First-principles data

1. Si layer (4 µm, 6.2×10^14 cm^-3 doping) with Te–Sn defect pairs: drift-diffusion with capture rates from HSE06-corrected PBE levels and PBE couplings log10 of the dark current -19.2 A/cm²
2. Te–Ga in 4 µm of silicon, doped to 1e15 cm⁻³: drift-diffusion with capture rates from HSE06-corrected PBE levels and PBE couplings log10 of the dark current -21.9 A/cm²
3. Te–Al in Si (thickness 2 µm, doping 1.2E15 cm-3): drift-diffusion with capture rates from HSE06-corrected PBE levels and PBE couplings log10 of the dark current -21.8 A/cm²